Relaxed structures from a DFT study of S on N's site at the threading edge (a-type) dislocation in GaN (P63mc)

They can include metastable forms and reference structures, such as a clean host or a free molecule. Learned potentials proposed many of the starting structures, and made any amorphous part.

The defect in the dipole's cell (Ga340N339S, net moment 1 μB), relaxed in r2SCAN:
680
Lattice="27.1075 0 -0.0001 1.6682 27.6389 -0.0003 0 0 10.3674" pbc="T T T"
Ga 19.451 0.177 0.008
Ga 22.811 0.195 0.002
Ga 16.061 0.324 0.006
Ga 26.223 0.371 0.005
Ga 12.662 0.532 0.006
Ga 2.524 0.556 0.004
Ga 5.918 0.708 0.004
Ga 9.276 0.702 0.004
Ga 17.82 2.946 0.002
Ga 21.134 2.897 0.002
Ga 24.458 2.953 0
Ga 0.726 3.105 0.001
Ga 14.465 3.095 0.001
Ga 4.145 3.302 0.001
Ga 11.059 3.306 0.001
Ga 7.605 3.473 0.003
Ga 7.635 17.411 -0.001
Ga 10.714 17.373 0
Ga 21.245 19.458 0.01
Ga 15.396 19.967 0.001
Ga 2.944 20.06 0
Ga 12.316 20.107 0.002
Ga 6.062 20.157 0.001
Ga 9.196 20.173 0.002
Ga 28.229 22.712 -0.001
Ga 14.079 22.797 0.001
Ga 4.375 22.851 0.001
Ga 7.614 22.915 0.002
Ga 10.845 22.897 0.002
Ga 22.806 25.023 0.004
Ga 19.336 25.156 0.002
Ga 26.293 25.271 0.008
Ga 15.916 25.404 0.008
Ga 2.587 25.461 0.004
Ga 5.939 25.599 0.003
Ga 9.252 25.641 0.003
Ga 12.563 25.573 0.004
N 18.031 8.442 1.946
N 21.158 8.384 1.945
N 24.294 8.416 1.945
N 27.405 8.541 1.944
N 14.939 8.584 1.945
N 3.331 8.76 1.937
N 11.924 8.8 1.935
N 6.153 9.166 1.889
N 9.11 9.192 1.886
N 19.639 11.193 1.935
N 22.703 11.171 1.934
N 16.604 11.33 1.937
N 25.755 11.269 1.935
N 1.649 11.484 1.935
N 13.614 11.543 1.937
N 4.58 11.793 1.922
N 10.683 11.827 1.921
N 7.629 11.931 1.916
N 21.178 13.936 1.919
N 24.208 13.987 1.922
N 18.165 14.065 1.927
N 27.191 14.213 1.931
N 15.19 14.297 1.936
N 3.051 14.481 1.932
N 12.217 14.527 1.933
N 6.091 14.638 1.931
N 9.173 14.652 1.931
N 22.695 16.671 1.896
N 19.696 16.759 1.908
N 25.645 16.925 1.922
N 16.751 17.043 1.931
N 1.508 17.195 1.935
N 13.763 17.259 1.939
N 4.549 17.359 1.938
N 7.633 17.422 1.939
N 10.718 17.388 1.94
N 21.237 19.434 1.852
N 24.055 19.605 1.896
N 18.373 19.757 1.916
N 26.991 19.902 1.933
N 15.386 19.984 1.943
N 2.946 20.069 1.942
N 12.313 20.117 1.946
N 6.062 20.161 1.946
N 9.195 20.177 1.947
N 19.453 0.161 1.978
N 22.819 0.185 1.971
N 16.057 0.306 1.971
N 26.223 0.336 1.968
N 2.523 0.521 1.967
N 12.665 0.5 1.97
N 5.918 0.685 1.972
N 9.276 0.68 1.973
N 17.819 2.926 1.967
N 21.134 2.88 1.966
N 24.46 2.932 1.964
N 0.727 3.073 1.965
N 14.462 3.071 1.966
N 4.144 3.267 1.97
N 11.059 3.273 1.971
N 7.605 3.462 1.984
N 19.518 5.629 1.958
N 22.771 5.623 1.957
N 16.255 5.714 1.96
N 26.048 5.697 1.958
N 2.268 5.854 1.962
N 12.944 5.879 1.963
N 5.687 6.126 1.974
N 9.533 6.154 1.974
N 24.949 22.504 1.951
N 17.345 22.61 1.962
N 28.232 22.703 1.953
N 4.375 22.84 1.954
N 14.077 22.791 1.957
N 7.614 22.906 1.956
N 10.844 22.89 1.957
N 22.826 25.065 1.988
N 19.332 25.177 1.978
N 26.294 25.24 1.972
N 2.587 25.432 1.964
N 15.921 25.375 1.971
N 5.938 25.577 1.964
N 9.252 25.623 1.965
N 12.565 25.553 1.967
S 21.037 22.193 2.089
Ga 22.648 18.478 2.529
Ga 19.764 18.586 2.535
Ga 19.468 2.021 2.597
Ga 22.806 2.036 2.596
Ga 16.108 2.152 2.596
Ga 26.178 2.173 2.596
Ga 12.72 2.343 2.598
Ga 2.474 2.357 2.598
Ga 5.903 2.541 2.601
Ga 9.302 2.539 2.601
Ga 21.142 4.726 2.593
Ga 17.867 4.772 2.593
Ga 24.425 4.774 2.592
Ga 0.64 4.906 2.594
Ga 14.559 4.91 2.593
Ga 4.033 5.1 2.599
Ga 11.177 5.111 2.598
Ga 7.6 5.325 2.636
Ga 19.577 7.472 2.592
Ga 22.736 7.465 2.591
Ga 25.892 7.535 2.592
Ga 16.436 7.555 2.592
Ga 1.903 7.676 2.594
Ga 13.339 7.702 2.593
Ga 4.927 7.887 2.595
Ga 10.334 7.912 2.593
Ga 21.165 10.22 2.588
Ga 18.082 10.28 2.589
Ga 24.257 10.252 2.588
Ga 15.041 10.425 2.59
Ga 27.321 10.378 2.59
Ga 3.219 10.598 2.588
Ga 12.049 10.639 2.587
Ga 6.136 10.957 2.587
Ga 9.134 10.978 2.586
Ga 19.64 13.02 2.581
Ga 22.705 12.995 2.58
Ga 25.757 13.098 2.584
Ga 16.615 13.166 2.585
Ga 1.645 13.323 2.585
Ga 13.633 13.385 2.586
Ga 4.61 13.604 2.589
Ga 10.665 13.636 2.589
Ga 7.636 13.728 2.589
Ga 21.175 15.749 2.565
Ga 24.226 15.801 2.572
Ga 18.157 15.889 2.575
Ga 27.205 16.045 2.582
Ga 15.194 16.137 2.585
Ga 3.072 16.306 2.588
Ga 12.207 16.352 2.59
Ga 6.105 16.454 2.59
Ga 9.168 16.468 2.591
Ga 25.607 18.742 2.58
Ga 16.814 18.872 2.586
Ga 1.464 19.027 2.588
Ga 13.81 19.091 2.591
Ga 4.527 19.186 2.59
Ga 7.632 19.248 2.591
Ga 10.738 19.215 2.592
Ga 18.783 21.487 2.62
Ga 26.687 21.71 2.587
Ga 15.635 21.803 2.583
Ga 2.792 21.892 2.588
Ga 12.429 21.945 2.59
Ga 6.011 21.989 2.59
Ga 9.222 22.007 2.591
Ga 24.633 24.313 2.605
Ga 17.559 24.437 2.599
Ga 21.044 24.382 2.64
Ga 28.052 24.521 2.593
Ga 14.194 24.622 2.594
Ga 4.298 24.669 2.592
Ga 7.604 24.741 2.593
Ga 10.89 24.725 2.593
Ga 22.819 26.938 2.599
Ga 19.38 27.037 2.59
Ga 26.227 27.076 2.598
Ga 15.984 27.216 2.598
Ga 2.529 27.262 2.596
Ga 5.918 27.418 2.595
Ga 12.602 27.396 2.596
Ga 9.262 27.468 2.596
Ga 7.639 8.449 2.717
Ga 23.643 21.287 2.678
N 16.445 7.549 4.537
N 19.579 7.47 4.539
N 22.735 7.464 4.538
N 25.885 7.533 4.537
N 1.886 7.667 4.532
N 13.36 7.689 4.532
N 4.896 7.862 4.523
N 10.372 7.884 4.521
N 7.644 8.154 4.51
N 21.164 10.21 4.53
N 24.261 10.24 4.53
N 18.078 10.267 4.531
N 15.035 10.407 4.531
N 27.329 10.361 4.529
N 3.231 10.577 4.526
N 12.042 10.619 4.526
N 6.154 10.912 4.504
N 9.121 10.936 4.502
N 19.631 13.003 4.519
N 22.71 12.98 4.518
N 16.601 13.147 4.525
N 25.774 13.077 4.521
N 1.667 13.299 4.526
N 13.618 13.364 4.528
N 4.63 13.579 4.52
N 10.651 13.612 4.521
N 7.638 13.706 4.516
N 21.171 15.726 4.499
N 24.249 15.775 4.504
N 18.141 15.873 4.512
N 27.226 16.021 4.521
N 15.184 16.119 4.528
N 3.089 16.286 4.527
N 12.196 16.333 4.53
N 6.113 16.439 4.527
N 9.165 16.453 4.528
N 22.704 18.426 4.451
N 19.725 18.566 4.469
N 25.616 18.721 4.509
N 16.83 18.875 4.527
N 1.469 19.011 4.531
N 13.813 19.078 4.537
N 4.531 19.177 4.535
N 7.634 19.241 4.537
N 10.738 19.206 4.538
N 23.519 21.337 4.541
N 26.67 21.717 4.545
N 15.648 21.807 4.545
N 2.789 21.897 4.546
N 12.433 21.947 4.548
N 6.011 21.995 4.546
N 9.224 22.011 4.547
N 19.468 2.039 4.562
N 22.803 2.05 4.561
N 16.107 2.182 4.558
N 26.177 2.203 4.557
N 2.474 2.39 4.561
N 12.718 2.374 4.562
N 5.904 2.564 4.57
N 9.3 2.561 4.571
N 21.143 4.738 4.551
N 17.87 4.786 4.552
N 24.423 4.788 4.55
N 0.635 4.928 4.551
N 14.565 4.929 4.552
N 4.029 5.126 4.561
N 11.182 5.136 4.561
N 7.603 5.334 4.594
N 18.874 21.583 4.558
N 20.987 24.291 4.603
N 24.617 24.337 4.572
N 17.552 24.467 4.566
N 28.045 24.546 4.558
N 14.194 24.64 4.559
N 4.296 24.691 4.555
N 10.89 24.74 4.555
N 7.604 24.757 4.554
N 22.798 26.927 4.575
N 19.38 27.071 4.559
N 26.223 27.107 4.563
N 2.528 27.295 4.559
N 15.982 27.25 4.563
N 5.92 27.444 4.561
N 12.6 27.421 4.562
N 9.263 27.489 4.561
Ga 24.034 19.605 5.143
Ga 19.45 0.191 5.192
Ga 22.814 0.203 5.192
Ga 16.048 0.35 5.194
Ga 26.223 0.37 5.189
Ga 12.658 0.536 5.19
Ga 2.524 0.555 5.188
Ga 5.918 0.708 5.188
Ga 9.275 0.702 5.188
Ga 21.135 2.901 5.186
Ga 17.819 2.951 5.186
Ga 24.46 2.955 5.185
Ga 0.727 3.105 5.185
Ga 14.46 3.103 5.185
Ga 4.144 3.302 5.185
Ga 11.057 3.308 5.184
Ga 7.604 3.473 5.186
Ga 19.521 5.64 5.181
Ga 22.771 5.635 5.181
Ga 16.26 5.726 5.179
Ga 26.044 5.711 5.179
Ga 2.262 5.869 5.175
Ga 12.95 5.892 5.174
Ga 5.689 6.153 5.172
Ga 9.528 6.185 5.17
Ga 18.033 8.437 5.181
Ga 21.159 8.383 5.18
Ga 24.293 8.413 5.18
Ga 27.402 8.531 5.181
Ga 14.945 8.571 5.181
Ga 3.325 8.741 5.181
Ga 11.935 8.78 5.18
Ga 6.188 9.11 5.161
Ga 9.083 9.137 5.158
Ga 19.635 11.184 5.178
Ga 22.705 11.162 5.178
Ga 16.597 11.316 5.18
Ga 25.763 11.255 5.179
Ga 1.66 11.463 5.178
Ga 13.606 11.522 5.178
Ga 4.602 11.765 5.175
Ga 10.666 11.799 5.175
Ga 7.631 11.907 5.173
Ga 21.176 13.925 5.172
Ga 24.218 13.971 5.175
Ga 18.157 14.052 5.177
Ga 27.208 14.19 5.175
Ga 15.178 14.276 5.178
Ga 3.07 14.458 5.178
Ga 12.202 14.504 5.18
Ga 6.101 14.621 5.179
Ga 9.168 14.635 5.179
Ga 22.702 16.649 5.163
Ga 19.696 16.745 5.166
Ga 25.657 16.905 5.169
Ga 16.748 17.028 5.178
Ga 1.52 17.173 5.178
Ga 13.756 17.237 5.183
Ga 4.557 17.345 5.182
Ga 7.635 17.412 5.183
Ga 10.714 17.374 5.184
Ga 18.417 19.747 5.195
Ga 26.98 19.884 5.177
Ga 15.398 19.967 5.188
Ga 2.943 20.06 5.183
Ga 12.317 20.107 5.187
Ga 6.062 20.157 5.185
Ga 9.196 20.173 5.186
Ga 24.909 22.483 5.162
Ga 17.304 22.634 5.204
Ga 28.221 22.71 5.177
Ga 14.076 22.798 5.188
Ga 4.373 22.851 5.184
Ga 7.613 22.915 5.185
Ga 10.844 22.897 5.186
Ga 22.82 25.054 5.218
Ga 19.282 25.255 5.222
Ga 26.29 25.268 5.193
Ga 15.905 25.413 5.194
Ga 2.586 25.46 5.188
Ga 5.939 25.599 5.186
Ga 9.251 25.641 5.187
Ga 12.561 25.573 5.188
Ga 21.262 19.235 5.283
Ga 20.432 22.555 5.294
N 21.133 2.878 7.149
N 24.455 2.925 7.149
N 0.726 3.071 7.149
N 19.519 5.63 7.142
N 22.771 5.623 7.141
N 16.255 5.715 7.144
N 26.046 5.695 7.143
N 2.268 5.854 7.146
N 12.943 5.881 7.147
N 18.032 8.444 7.13
N 21.159 8.386 7.129
N 24.293 8.417 7.129
N 27.404 8.54 7.128
N 14.94 8.586 7.129
N 3.331 8.759 7.12
N 11.924 8.802 7.119
N 6.153 9.166 7.073
N 9.11 9.193 7.07
N 19.639 11.197 7.119
N 22.702 11.173 7.118
N 16.606 11.335 7.122
N 25.754 11.27 7.119
N 1.649 11.482 7.119
N 13.615 11.545 7.12
N 4.58 11.793 7.105
N 10.684 11.827 7.105
N 7.629 11.931 7.1
N 21.178 13.945 7.103
N 24.206 13.992 7.107
N 18.17 14.078 7.112
N 27.193 14.208 7.114
N 15.192 14.301 7.119
N 3.051 14.48 7.116
N 12.218 14.528 7.117
N 6.092 14.638 7.114
N 9.174 14.652 7.115
N 22.692 16.687 7.081
N 19.707 16.792 7.09
N 25.651 16.912 7.103
N 16.756 17.056 7.116
N 1.51 17.193 7.119
N 13.765 17.259 7.123
N 4.55 17.359 7.122
N 7.634 17.422 7.123
N 10.719 17.388 7.124
N 21.258 19.525 7.073
N 24.08 19.568 7.063
N 18.383 19.796 7.108
N 26.999 19.899 7.118
N 15.384 19.987 7.127
N 2.951 20.069 7.125
N 12.312 20.117 7.13
N 6.064 20.161 7.129
N 9.196 20.177 7.13
N 20.49 22.472 7.129
N 24.982 22.503 7.119
N 17.294 22.623 7.144
N 28.244 22.706 7.132
N 4.379 22.841 7.137
N 14.067 22.791 7.142
N 7.614 22.907 7.139
N 10.841 22.89 7.14
N 2.588 25.432 7.147
N 5.938 25.578 7.147
N 9.251 25.624 7.149
N 19.448 0.158 7.16
N 22.804 0.164 7.16
N 16.051 0.318 7.158
N 26.22 0.334 7.152
N 2.522 0.521 7.151
N 12.66 0.506 7.154
N 5.917 0.686 7.156
N 9.275 0.682 7.157
N 17.82 2.926 7.151
N 14.46 3.076 7.151
N 4.144 3.267 7.153
N 11.058 3.275 7.154
N 7.604 3.463 7.167
N 5.687 6.126 7.158
N 9.533 6.155 7.157
N 22.797 25.001 7.18
N 19.284 25.217 7.175
N 26.291 25.235 7.157
N 15.904 25.387 7.154
N 12.56 25.555 7.15
Ga 22.657 18.492 7.739
Ga 19.766 18.629 7.742
Ga 18.875 21.586 7.734
Ga 19.469 2.016 7.78
Ga 22.798 2.022 7.779
Ga 16.106 2.157 7.782
Ga 26.175 2.17 7.78
Ga 12.718 2.346 7.783
Ga 2.473 2.357 7.782
Ga 5.902 2.541 7.785
Ga 9.301 2.54 7.785
Ga 21.142 4.724 7.777
Ga 17.868 4.772 7.777
Ga 24.423 4.769 7.776
Ga 0.639 4.905 7.777
Ga 14.558 4.913 7.777
Ga 4.032 5.099 7.783
Ga 11.176 5.113 7.782
Ga 7.599 5.325 7.82
Ga 19.577 7.472 7.775
Ga 22.736 7.465 7.775
Ga 25.891 7.534 7.776
Ga 16.436 7.556 7.776
Ga 1.903 7.675 7.777
Ga 13.339 7.704 7.777
Ga 4.927 7.886 7.778
Ga 10.334 7.913 7.776
Ga 21.165 10.221 7.772
Ga 18.083 10.282 7.773
Ga 24.256 10.253 7.772
Ga 15.042 10.428 7.774
Ga 27.32 10.378 7.774
Ga 3.22 10.597 7.771
Ga 12.05 10.641 7.771
Ga 6.137 10.957 7.771
Ga 9.134 10.978 7.77
Ga 19.642 13.025 7.766
Ga 22.703 12.998 7.765
Ga 25.755 13.099 7.769
Ga 16.619 13.173 7.769
Ga 1.647 13.32 7.769
Ga 13.636 13.388 7.77
Ga 4.611 13.604 7.772
Ga 10.665 13.636 7.773
Ga 7.636 13.727 7.772
Ga 21.174 15.759 7.752
Ga 24.222 15.806 7.762
Ga 18.168 15.908 7.763
Ga 27.21 16.038 7.767
Ga 15.2 16.143 7.769
Ga 3.074 16.305 7.772
Ga 12.209 16.352 7.774
Ga 6.106 16.453 7.774
Ga 9.169 16.468 7.775
Ga 25.628 18.721 7.766
Ga 16.828 18.896 7.769
Ga 1.472 19.025 7.772
Ga 13.812 19.092 7.775
Ga 4.53 19.185 7.774
Ga 7.633 19.247 7.775
Ga 10.738 19.214 7.776
Ga 26.716 21.711 7.771
Ga 15.633 21.807 7.775
Ga 2.8 21.892 7.771
Ga 12.425 21.945 7.774
Ga 6.013 21.99 7.773
Ga 9.221 22.007 7.775
Ga 20.965 24.205 7.764
Ga 24.628 24.3 7.788
Ga 17.541 24.442 7.78
Ga 28.053 24.522 7.777
Ga 14.189 24.623 7.777
Ga 4.298 24.67 7.775
Ga 7.604 24.741 7.776
Ga 10.887 24.725 7.777
Ga 22.79 26.893 7.783
Ga 19.377 27.04 7.794
Ga 26.222 27.07 7.781
Ga 15.98 27.222 7.782
Ga 2.528 27.262 7.78
Ga 5.918 27.418 7.779
Ga 12.6 27.398 7.78
Ga 9.262 27.469 7.78
Ga 7.639 8.449 7.901
Ga 23.776 21.237 7.858
N 22.679 18.461 9.646
N 19.468 2.03 9.746
N 22.8 2.044 9.743
N 16.113 2.166 9.745
N 26.177 2.203 9.741
N 2.474 2.39 9.744
N 12.72 2.371 9.747
N 21.143 4.735 9.735
N 17.871 4.782 9.736
N 24.422 4.786 9.734
N 0.635 4.928 9.735
N 14.567 4.924 9.737
N 4.029 5.127 9.745
N 11.183 5.135 9.745
N 16.445 7.548 9.721
N 19.579 7.469 9.723
N 22.734 7.464 9.722
N 25.884 7.533 9.72
N 1.886 7.667 9.716
N 13.361 7.688 9.716
N 4.895 7.862 9.707
N 10.373 7.883 9.704
N 7.643 8.154 9.694
N 21.164 10.21 9.713
N 24.26 10.241 9.713
N 18.078 10.267 9.714
N 15.036 10.407 9.715
N 27.327 10.362 9.713
N 3.231 10.577 9.71
N 12.042 10.618 9.71
N 6.154 10.912 9.688
N 9.121 10.935 9.686
N 19.633 13.005 9.703
N 22.708 12.982 9.702
N 16.604 13.149 9.709
N 25.77 13.083 9.706
N 1.665 13.299 9.71
N 13.619 13.363 9.712
N 4.629 13.579 9.704
N 10.651 13.612 9.704
N 7.638 13.706 9.7
N 21.17 15.732 9.682
N 24.233 15.791 9.691
N 18.151 15.879 9.697
N 27.222 16.022 9.706
N 15.185 16.118 9.712
N 3.088 16.286 9.711
N 12.197 16.333 9.714
N 6.113 16.439 9.711
N 9.165 16.453 9.712
N 19.726 18.569 9.656
N 25.612 18.724 9.696
N 16.82 18.87 9.71
N 1.47 19.011 9.715
N 13.81 19.077 9.721
N 4.531 19.176 9.719
N 7.634 19.241 9.72
N 10.737 19.206 9.721
N 23.572 21.347 9.692
N 18.847 21.575 9.708
N 26.682 21.719 9.731
N 15.646 21.808 9.74
N 2.792 21.897 9.73
N 12.432 21.948 9.733
N 6.012 21.995 9.73
N 9.224 22.012 9.731
N 21.016 24.157 9.74
N 28.047 24.547 9.742
N 14.196 24.64 9.743
N 4.297 24.691 9.738
N 10.891 24.74 9.739
N 7.605 24.757 9.738
N 26.224 27.107 9.745
N 15.985 27.244 9.748
N 2.529 27.296 9.742
N 5.92 27.444 9.744
N 12.601 27.42 9.747
N 9.263 27.49 9.745
N 5.904 2.564 9.754
N 9.301 2.56 9.755
N 7.604 5.334 9.778
N 24.625 24.336 9.755
N 17.556 24.458 9.753
N 22.792 26.908 9.756
N 19.397 27.023 9.762
Ga 20.735 22.204 10.091
Ga 6.188 9.11 10.345
Ga 9.083 9.136 10.342
Ga 22.682 16.687 10.346
Ga 19.709 16.773 10.349
Ga 24.028 19.603 10.344
Ga 18.411 19.758 10.342
Ga 19.521 5.639 10.365
Ga 22.77 5.634 10.364
Ga 16.261 5.724 10.363
Ga 26.043 5.71 10.362
Ga 2.261 5.869 10.359
Ga 12.951 5.889 10.358
Ga 5.689 6.153 10.356
Ga 9.529 6.184 10.353
Ga 18.034 8.437 10.364
Ga 21.159 8.383 10.364
Ga 24.292 8.414 10.364
Ga 27.401 8.532 10.365
Ga 14.946 8.571 10.365
Ga 3.324 8.741 10.365
Ga 11.935 8.778 10.363
Ga 19.636 11.185 10.362
Ga 22.704 11.164 10.361
Ga 16.598 11.317 10.363
Ga 25.761 11.259 10.362
Ga 1.659 11.464 10.362
Ga 13.607 11.522 10.362
Ga 4.602 11.765 10.358
Ga 10.666 11.798 10.358
Ga 7.631 11.907 10.357
Ga 21.176 13.932 10.354
Ga 24.212 13.983 10.357
Ga 18.16 14.058 10.357
Ga 27.206 14.192 10.36
Ga 15.179 14.276 10.361
Ga 3.07 14.458 10.362
Ga 12.203 14.504 10.363
Ga 6.101 14.621 10.363
Ga 9.168 14.635 10.363
Ga 25.651 16.906 10.355
Ga 16.752 17.027 10.357
Ga 1.519 17.173 10.362
Ga 13.757 17.237 10.366
Ga 4.557 17.345 10.366
Ga 26.981 19.884 10.362
Ga 24.933 22.496 10.361
Ga 17.341 22.621 10.361
